LaInGeS$_{4}$ (P2$_{1}$), Fe$_{Ge}$ defect by r²SCAN+rVV10 with HSE06 band edges -> photoluminescence linewidth at 300 K for recombination of a valence-band hole with the defect in charge state -2 0.37 eV